DFT results

According to r2SCAN, the (010) Ag2Ba2CaS4 surface (C2/m, No. 12) (4.0 Å film) has an ionisation energy of 3.98 eV.
According to HSE12s, a (100) slab of Br5PRb2 (about 12 Å thick (on the ordered crystal's own axes), with Cl for the outermost Br) has an ionisation energy of 6.14 eV.
According to PBEsol, Sb substituting for Bi (site 1 of 2) in a sheet of SnGeBi4Te8 (25% Sb) has an ionisation energy of 4.89 eV.
According to HSE06, the (11-20) radium oxide surface (P6_3/mmc, No. 194) (15.5 Å film) has an ionisation energy of 2.67 eV.
According to PBEsol, the (111) F6PdRb2 surface (Fm-3m, No. 225) (14.8 Å film) has an ionisation energy of 6.92 eV.
According to optB88-vdW, the (11-20) CGe3Sn2 surface (P3m1, No. 156) (7.9 Å film) has an ionisation energy of 4.35 eV.
According to r²SCAN+D3(BJ)-ATM, the (110) HC2N3 surface (Cmc2_1, No. 36) (7.7 Å film) has an ionisation energy of 6.82 eV.
According to r²SCAN+D4, the (100) AgBaInP2 surface (C2/m, No. 12) (12.9 Å film) has an ionisation energy of 3.58 eV.
According to r2SCAN, the (11-20) MgPb2S5Sn2 surface (R3m, No. 160) (8.0 Å film) has an ionisation energy of 4.76 eV.
At the vdW-DF3-opt1 level, a (010) slab of O5Sr2Zn3 (about 8 Å thick (on the ordered crystal's own axes), with Cd for the outermost Zn) shows an ionisation energy of 4.58 eV.
At the MS-PBEl level, the (010) O4RhSb surface (P2_1/c, No. 14) (4.6 Å film) shows an ionisation energy of 7.28 eV.
According to PBEsol, the (010) surface of Cs2PdS2 (Immm) (11.0 Å film) has an ionisation energy of 3.74 eV.
According to vdW-DF2, the (100) surface of La2PdO2 (I4/mmm) (3.9 Å film) has an ionisation energy of 4.08 eV.
At the r2SCAN level, the (11-20) MgSSe2Zn2 surface (P3m1, No. 156) (4.0 Å film) shows an ionisation energy of 6.22 eV.
At the r2SCAN level, the (001) Pb2S3Sn surface (Pmmn, No. 59) (11.8 Å film) shows an ionisation energy of 4.46 eV.
According to LDA, the (010) HgPb2S3 surface (C2/m, No. 12) (14.8 Å film) has an ionisation energy of 5.25 eV.